Simulation summary

r2SCAN+rVV10 run on O-deficient orthorhombic Pca2_1 Hf0.75Zr0.25O2 with uncompensated vacancies on 6.25% of the O sites, no applied stress, random alloy modelled by one Hf24Zr8O60 SQS, single-domain, axis convention: 1 the longest axis, 3 parallel to P on the fluorite-referenced branch (remark: not checked against measurements) finished: stress-form piezoelectric constant (e33) = -1.86 C m⁻², stress-form piezoelectric constant (e31) = -1.20 C m⁻², stress-form piezoelectric constant (e32) = -1.43 C m⁻², stress-form piezoelectric constant (e15) = -0.11 C m⁻², stress-form piezoelectric constant (e24) = 0.62 C m⁻²
LC-ωPBE-D3(BJ)/SMD//B3LYP-D4 with no outer waters run on aqueous conversion of [RuF3(OH)2(H2O)]⁻ (octahedral, triplet) to [RuF3(OH)2(H2O)]⁻ (octahedral, singlet) (remark: not checked against measurements) finished: change in standard Gibbs free energy at 25 °C = 68.9 kJ mol⁻¹
LAK on r2SCAN geometries run on amorphous InGaZnO4 of low density (5.24 g/cm³), O atom (bonded to 3 In; 3.44 Å from the defect) at interstitial H (charge -1; as a hydroxyl; nearest metals Ga at 2.5 Å, In at 2.6 Å, In at 2.8 Å, In at 2.8 Å and In at 3.1 Å) (remark: such values missed their lab check; a learned potential made the glass; metals trap two of the electrons, and in HSE06 such forms are almost never as stable as charge +1) finished: ¹⁷O quadrupolar coupling constant C_Q = 4.74 MHz
RPBE//rev-vdW-DF2 run on MoF5(g) + 5/2 H2O(g) → Mo(s) + 5/4 O2(g) + 5 HF(g) (remark: this method missed its lab check, putting depositions too far uphill) finished: reaction energy without zero-point or thermal corrections = 6.57 eV, Gibbs free energy of reaction at 200 °C and 1 bar partial pressure of each gas = 4.85 eV, Gibbs free energy of reaction at 300 °C and 1 bar partial pressure of each gas = 4.52 eV, Gibbs free energy of reaction at 400 °C and 1 bar partial pressure of each gas = 4.19 eV
DD-PBE0 run on interstitial H in amorphous In-Ga-Zn-O with an In:Ga:Zn atomic ratio of 1:4:1, simulation cell of 174 atoms, sample ID 1, Fermi level at the conduction band bottom, energies vs. ½H2 (remark: a learned potential made the glass; not checked against measurements) finished: lowest defect formation energy over all sites, charge state +1 = -0.18 eV, formation energy E_f at the most favorable site for charge -1, with the -1 state restricted to the hydride = -0.57 eV
HSE06 run on B4 ZnO, migration of the H interstitial, path: the lowest for long-range travel, charge +1 (remark: a rival form or path lies close; not checked against measurements) finished: lowest principal value of the migration dipole tensor, P_saddle − ⟨P_ground⟩ with the ground state averaged over its orientations (positive when it dilates the lattice) = -8.7 eV, ΔP2 (ΔP1 ≤ ΔP2 ≤ ΔP3), principal values of the saddle-point elastic dipole minus the orientation-averaged ground-state dipole, positive = expansive = -1.9 eV, maximum eigenvalue of the elastic dipole difference P_saddle − ⟨Pgs⟩, with ⟨ ⟩ the average over orientations (positive = expansive) = 0.8 eV
r2SCAN+rVV10 run on organosilicate glass (SiCOH) with two methyl groups to three Si (modelled as Si27C18O45H54), one He atom, at one cell's lowest site, centred 2.83 Å from the nearest atom of the undisturbed glass, closest contact He to H 2.83 Å (remark: not checked against measurements; the glass is a bond-switching model) finished: dissolution energy (referenced to the free gas, negative if favorable) = -0.04 eV, ZPE correction to E_sol = 0.01 eV
r2SCAN+rVV10 run on amorphous HfO2 with 6.7 OH per 100 Å² of surface, reaction O-H* + SiPh(OMe)3 → O-SiPh(OMe)2* + MeOH (SiPh(OMe)3 = trimethoxy(phenyl)silane), supercell area of 1.19 nm² (remark: this method missed its lab check on barriers; one patch of a glass that a learned potential made; the saddle covers only part of the step) finished: ETS relative to the separated reactants = -0.93 eV
r2SCAN+rVV10 run on polar orthorhombic (Pca21) ZrO2 with Gd on 6.25% of the cation sites and compensating vacancies on 1.56% of the O sites, (111) film at -2% biaxial strain, one quasi-random Zr30Gd2O63 cell, uniform polarization reversal through the tetragonal structure (remark: not checked against measurements; the polar phase is strongly distorted) finished: ferroelectric switching energy barrier = 31.9 meV per formula unit, ΔE between final and initial polarization states, E_final − E_initial, with dopants kept on their original sites = 23.9 meV per formula unit, ½ΔP on switching, c-axis component = 42.4 μC/cm², out-of-plane spontaneous polarization = 25.2 μC/cm²
r2SCAN+rVV10 run on free-standing ZrO2 slab (parent phase: polar orthorhombic Pca21, orientation: (001), cation layers: 6), polar axis along c, uptake of 1 H2O per face per 27 Å² cell, face polarity as cut (remark: not checked against measurements) finished: E_rel of the parent crystal (reference: bulk monoclinic P21/c) = 34.8 meV per cation
HSE06 ΔSCF on r2SCAN+rVV10 geometries run on α-cristobalite SiO2(101) with 4.9 single silanols per nm², C atom (in a molecule with no bond to the surface; bonded to 3 H and Si; one of 3 alike) of intact adsorbed SiMe3(NMe2), coverage 0.61 per nm² (remark: not checked against measurements) finished: XPS chemical shift of C 1s with respect to C bonded to 3 H and one Si in gaseous (dimethylamino)trimethylsilane = 0.05 eV
HSE06 on r2SCAN geometries run on amorphous mixed oxide of indium, gallium and zinc in the atomic proportions 1:1:2, In atom (bonded to 6 O; 3.59 Å from the defect) at interstitial H (charge -1; as H on metal; nearest metals Zn at 1.8 Å, In at 1.9 Å, Zn at 2.9 Å, Ga at 3.0 Å and Zn at 3.2 Å) (remark: such values missed their lab check, which had only other elements; a learned potential made the glass; usually not the lowest form at this charge) finished: C_Q(¹¹⁵In) = -127 MHz
r2SCAN run on (0001)-oriented trigonal Ni2Al3 surface in P-3m1, No. 164, D513 structure, 19.4 Å slab, relaxed in the 1×1 cell, cut between atomic planes 1.44 Å apart, with Al outermost on both sides, for the Al atom 1.58 Å below the outermost atom finished: vertical shift from the bulk lattice site (positive towards the vacuum) = 0.06 Å, in-plane shift Δr∥ from the bulk lattice site = 0.00 Å, partial charge from Bader analysis = 1.80 e, shortest Al-Ni interatomic distance = 2.409 Å
r2SCAN+rVV10 run on amorphous Al2O3 with 7.2 OH per 100 Å² of surface, reaction C6H5S* + H* → PhSH at a full inhibitor layer of benzenethiol (bound by PhSH + OH* → C6H5S* + H2O; 2.7 per nm²), supercell area of 1.11 nm² (remark: this method missed its lab check on layers' densities and losses; one patch of a glass that a learned potential made; the reference surface relaxed to a lower form; the slab has a lower form) finished: activation energy (E_act) = 0.30 eV, reaction energy excluding product desorption = -0.14 eV
r2SCAN run on amorphous ternary oxide containing indium and zinc in a mole ratio of 2 to 1, O atom (bonded to 3 In at 2.07 to 2.15 Å), pristine structure from quench run 1 (remark: such values missed their lab check; a learned potential made the glass) finished: ¹⁷O quadrupolar coupling constant C_Q = 2.73 MHz, quadrupolar asymmetry parameter ηQ = 0.68
r2SCAN run on amorphous mixed oxide of indium, gallium and zinc in the atomic proportions 4:1:1, In atom (neighbours O at 2.05, 2.11, 2.15, 2.23, 2.30 and 2.62 Å; nearest metal Ga at 3.18 Å; 4.9 Å from the defect) at an O vacancy (charge +1; the missing O was bonded to 3 In and 1 Zn; nearest metals In at 2.2 Å, In at 2.3 Å, Zn at 2.6 Å, In at 2.6 Å and Ga at 3.3 Å) (remark: a learned potential made the glass; it may ionize in a larger cell; this form is never the stable one in HSE06) finished: s-orbital spin population in the atom's PAW sphere = 0.004 electrons, p-projected spin density integrated over the atomic PAW sphere = 0.001 electrons, on-site d spin population (PAW sphere) = 0.000 electrons
ωB97M-V//ωB97X-D3(BJ) run on the gas-phase dissociative ionization e⁻ + Al(O2CH)2 → Al(O2CH) + O2CH⁺ (rearranged) + 2 e⁻ (remark: not checked against measurements) finished: thermochemical onset at 0 K = 11.15 eV
r2SCAN run on amorphous In-Ga-Zn oxide (In:Ga:Zn = 3:1:1), Zn atom (bonded to 5 O; 3.14 Å from the defect) at an O vacancy holding one H (charge +1; as H on metal; the missing O was bonded to 2 In and 2 Zn; nearest metals Zn at 2.0 Å, In at 2.1 Å, In at 2.4 Å, Zn at 2.6 Å and Zn at 3.1 Å) (remark: not checked against measurements; a learned potential made the glass; without the cell's charged background, about 0.2 eV higher per unit of positive charge; with the core hole its sign may differ) finished: initial-state chemical shift of the Zn 1s binding energy from its mean in the defect-free film = 0.26 eV, initial-state ΔBE(Zn 1s) vs. the same atom without the defect = 0.12 eV
HSE06 ΔSCF on r2SCAN geometries run on amorphous In-Ga-Zn oxide (In:Ga:Zn = 3:1:2), In atom (with a share of the trapped electrons; neighbours O at 2.13, 2.16, 2.23 and 2.34 Å; nearest metal Ga at 2.55 Å; 1.88 Å from the defect) at an O vacancy (charge 0; the missing O was bonded to 1 In, 1 Ga and 2 Zn; nearest metals Ga at 1.7 Å, In at 1.9 Å, Zn at 2.4 Å, Zn at 2.9 Å and Zn at 2.9 Å) (remark: not checked against measurements; a learned potential made the glass; includes a lasting rearrangement of the glass) finished: In 3d XPS binding energy shift vs. the mean over In atoms in the defect-free film = -0.01 eV
r2SCAN ΔSCF on r2SCAN+rVV10 geometries run on bare Ru(0001) surface, F atom (bonded to W, and to Ru of the surface; F-W 1.99 Å, F-surface Ru 2.25 Å; one of 3 alike) of intact adsorbed WF6, surface coverage 0.99 nm⁻² (remark: its lab check passed, but had no case like this) finished: F 1s core-level binding energy relative to EF (calibrated against one experimental peak) = 684.07 eV
optB88-vdW on rev-vdW-DF2 geometries run on bare Au(111), ordered monolayer of the thiol C8H18S (R-SH → RS* + ½ H2, R = octyl), 5.49 molecules per nm², 2 per cell (remark: not checked against measurements; noisy by about 0.05 eV; without the herringbone reconstruction) finished: work function Φ of the uncoated substrate = 5.49 eV
transition-state theory on optB88-vdW//r2SCAN+rVV10 run on disordered RuO2/Ru(0001) with 3.8 OH nm⁻², a stand-in for ruthenium's native oxide, MoCl5 adsorbed on a full inhibitor layer of bis(dimethylamino)dimethylsilane (bound by SiMe2(NMe2)2 + H* → SiC4H12N* + C2H7N; 1.9 per nm²), less one molecule per cell,, lateral cell area 1.57 nm², under 10 Pa of gas (remark: not checked against measurements; its electronic state is in doubt; one patch of a glass that a learned potential made; with estimated vibrations) finished: log10 of the equilibrium fractional coverage of the molecular (non-dissociated) precursor state at 400 °C, ignoring its reactions = 0.0
PBEsol run on Al at the Σ13 (510)[001] symmetric tilt grain boundary in fcc Cu, solute coverage of one atom per 0.98 nm² (remark: the same calculation in r2SCAN missed its lab check) finished: solute segregation energy to the lowest-energy site from a substitutional site in bulk Cu (negative if bound) = -0.25 eV
ωB97M-V//ωB97X-D3(BJ) run on gaseous Zn(SH)2, name: bis(sulfanyl)zinc (remark: not checked against measurements) finished: first vertical ionization energy = 9.85 eV, adiabatic ionisation potential (AIP) = 9.66 eV, AEA = 0.65 eV, anion vertical detachment energy = 1.75 eV